Computed values

With r2SCAN, we obtain for Mg2PtGa (F-43m) a theoretical energy band gap of 0.00 eV.

With HSE06, we obtain for BaSrTi2O6 (R3m) a theoretical energy band gap of 3.72 eV. In experiments on Ba0.5Sr0.5TiO3 (alloy, Pm-3m), the optical gap is 3.05 eV (film, spin-coated at 5500 rpm on Si, annealed at 850 C, Tauc plot from reflectance).

With HSE06, we obtain for CuBO2 (R-3m) a theoretical energy band gap of 2.97 eV.

With HSE06, we obtain for Na2RuONBr5 (Pnma) a theoretical energy band gap of 3.11 eV.

Calculations on Na5Si(PO4)3 (R3c) with PBEsol yield a theoretical energy band gap of 3.85 eV.

With HSE06, we obtain for SrLaGaO4 (I4mm) a theoretical energy band gap of 4.78 eV.

With HSE06, we obtain for BaCa2Cl6 (P-31m) a theoretical energy band gap of 7.03 eV.

Calculations on LuTeI (P3m1) with DD-r2SCANH with spin-orbit coupling yield a theoretical energy band gap of 2.74 eV.

With HSE06, we obtain for PdTeO3 (C2/m) a theoretical energy band gap of 1.76 eV.

Calculations on KGeIO6 (P312) with G0W0 with spin-orbit coupling yield a theoretical energy band gap of 5.71 eV.

Calculations on RbPb4CuTe5 (I-4) with HSE06 yield a theoretical energy band gap of 1.67 eV.

With DD-r2SCANH with spin-orbit coupling, we obtain for Tl2Pb5F12 (I4/mmm) a theoretical energy band gap of 4.62 eV.

With HSE06, we obtain for NaAg(IO3)2 (P2_1/c) a theoretical energy band gap of 4.16 eV.

With HSE06, we obtain for TiNF (P4/nmm) a theoretical energy band gap of 1.51 eV.

Calculations on NaMgCl3 (R3c) with DD-r2SCANH yield a theoretical energy band gap of 8.62 eV.

With HSE06, we obtain for Cu3NbSe3S (R3m) a theoretical energy band gap of 2.23 eV.